Calculated properties

Within hybrid DFT (HSE06), BaCN2 [R-3m] is found to have a calculated smallest valence-to-conduction band gap at the same k-point of 5.110 eV.
tetragonal CdK2Cl2Br2 [I4/mmm] (at the lattice parameters of Rb2CdCl2Br2) was studied in SOGGA (remark: without LO-TO splitting), where its top zone-centre optical mode equals 245 cm-1.
CsRb3K2As2 [P3m1] was studied in PET-OMAD-S (machine-learned potential), where its minimum optical phonon frequency ω_min at the Γ point (imaginary modes negative) equals 42.16 cm-1.
tetragonal Mo2WTa3 [P4/mmm] was studied in r2SCAN+rVV10, where its average DOS within approximately ±0.2 eV of the Fermi level equals 0.719 states/eV per atom.
monoclinic Ga2AlRb3O6 [C2/m] was studied in DFT-PBEsol, where its volume equals 12.7 Å^3/atom.
Within mBEEF, GdMoN3 [Cmcm] (remark: doubtful) is found to have a hole effective mass (harmonic mean over directions) of 0.755 mₑ.
Within PET-OMat-S (machine-learned potential), monoclinic Ti6Hf3CN2 [C2/m] is found to have a Voigt–Reuss–Hill shear modulus of 72.05 GPa, an E_Hill of 183.4 GPa, a maximum zone-centre phonon frequency ω_max of the modelled cell of 649.8 cm-1, a Poisson's ratio (Voigt–Reuss–Hill average) of 0.273, a longitudinal sound velocity vl (polycrystalline) of 5.408 km/s and a vt (polycrystal) of 3.023 km/s.
tetragonal ScLiO2 [I-42d] was studied in MACE-MPA-0 (machine-learned potential), where its bulk modulus B0 equals 68 GPa.
Within DFT-PBEsol, Ca2Nb2O7 [C2/m] (remark: doubtful) is found to have an electron band mass of 2.41 mₑ.
rhombohedral CdPb4STe4 [R-3m] was studied in DFT (r2SCAN) (remark: without LO-TO splitting), where its top zone-centre optical mode equals 188 cm-1.
Within r2SCAN+SOC, triclinic AuLa3S6 [P-1] (biaxially strained by -3.6% in the (001) plane) is found to have a calculated smallest valence-to-conduction band gap at the same k-point of 1.250 eV.
Within optPBE-vdW, monoclinic GaHg2CuTe2S2 [C2] is found to have a volume of 27.8 Å^3/atom.
orthorhombic perovskite ScYO3 was studied in DFT (r2SCAN) (remark: without LO-TO splitting), where its top zone-centre optical mode equals 667 cm-1.
trigonal GaInSc2O6 [P-3m1] (at 6 gigapascals) was studied in DFT (r2SCAN), where its minimum optical phonon frequency ω_min at the Γ point (imaginary modes negative) equals 72.73 cm-1.
GaAsO4 [C2221] was studied in DFT-PBEsol, where its Debye temperature ΘD from the average sound velocity equals 292.9 K.
Within DFT-PBEsol, TlHI2 [I4/mcm] is found to have a Debye temperature ΘD from the average sound velocity of 112.1 K.